Calculated properties

SrZnGaAl$_2$ in Imm2 | r2SCAN meta-GGA | mean atomic volume: 20.9 Å³/atom
Sr$_3$PdIn$_3$Ge$_2$ in P-62m | r2SCAN meta-GGA | mean Sr Bader volume: 19.5 Å³ | mean Pd Bader volume: 26.4 Å³ | mean In Bader volume: 26.7 Å³ | mean Ge Bader volume: 32.6 Å³
orthorhombic silver gallium sulfide | r2SCAN meta-GGA | mean Bader effective charge Q$_B$ of Ag: 0.45 e | mean Bader effective charge Q$_B$ of Ga: 1.34 e | mean Bader effective charge Q$_B$ of S: -0.89 e
Bi$_2$MnInO$_6$ in P1 | r²SCAN+U | In quadrupolar coupling magnitude: 107 MHz | In NQR frequency ν$_{NQR}$ (highest line): 17.2 MHz
Zn$_3$Ga$_4$ in R-3 | r2SCAN meta-GGA | D(E$_F$): 0.35 per eV per atom
SrMnCl$_6$ in C2/c | r²SCAN+U+rVV10 | total magnetic moment per atom: 0.38 μ_B/atom
Rb$_3$CePm$_2$Se$_6$ in C2/m | r²SCAN+rVV10 (remark: 4f levels left out) | energy above the hull (EAH): 0.0 meV per atom | density: 5.00 g/cm³ | total magnetization excluding the 4f moments of promethium: 1 μB per formula unit
PdSb$_2$O$_6$ in P-31m | r2SCAN meta-GGA | largest on-site spin moment (sphere-integrated): 1.37 Bohr magnetons
C$_6$H$_7$BrN$_2$O$_3$Pb in P2$_1$/c | r²SCAN+rVV10 | in-plane m$_e$*: 9.6 m0 | m*$_{DOS}$ (electrons): 12 m0 | effective conduction band density of states (300 K): 9.9e+20 per cm³ | spacing of the two lowest CBs: 0.00 eV | m$_h$*: 1.6 m0 | hole mass m$_h$ along the layers: 1.3 m0
CoGe (cobalt monogermanide) in P6/mmm | r2SCAN meta-GGA | real part of the dielectric constant at a wavelength of 633 nm: -2.3 | imaginary part of the dielectric function at 633 nm: 17
Y3Pt2Sn3 in P-62m | r2SCAN meta-GGA | Y 4d orbital occupancy per atom: 2.1 | yttrium 4d band centre (filled states only, Fermi level at zero): -2.84 eV | Pt 5d orbital occupancy per atom: 9.0 | platinum 5d band centre (filled states only, Fermi level at zero): -3.63 eV | Sn 5s orbital occupancy per atom: 1.4 | tin 5s band centre (filled states only, Fermi level at zero): -7.56 eV
Sc$_5$Rh$_2$Ga$_5$ in Immm | r2SCAN meta-GGA | CIE 1976 lightness: 76 | colour parameter a*: 0.00 | b* (CIELAB color): 0.00 | colour coordinate C* (CIELAB): 0.00
YCu$_3$ in Pmmn | r2SCAN meta-GGA | Y 4d orbital occupancy per atom: 2.2 | yttrium 4d band centre (filled states only, Fermi level at zero): -2.28 eV | Cu 3d orbital occupancy per atom: 9.7 | copper 3d band centre (filled states only, Fermi level at zero): -3.20 eV
C14H14Cl2Zr in C2/c | HSE06 hybrid DFT | computed bandgap: 3.28 eV
Rb$_2$TlPa$_3$Se$_8$ in Cm | r²SCAN+rVV10 | Fermi-level DOS projected onto Tl 6s orbitals (per eV per Tl atom): 0.001 | Fermi-level DOS projected onto Tl 6p orbitals (per eV per Tl atom): 0.012 | Fermi-level DOS projected onto Pa 6d orbitals (per eV per Pa atom): 0.062 | Fermi-level DOS projected onto Pa 5f orbitals (per eV per Pa atom): 1.47 | Fermi-level DOS projected onto Se 4p orbitals (per eV per Se atom): 0.012
SrPd$_2$Al$_3$ in Cmcm | r2SCAN meta-GGA | Pd 4d orbital occupancy per atom: 9.3 | palladium 4d band centre (filled states only, Fermi level at zero): -3.92 eV | Al 3p orbital occupancy per atom: 2.4 | aluminum 3p band centre (filled states only, Fermi level at zero): -2.93 eV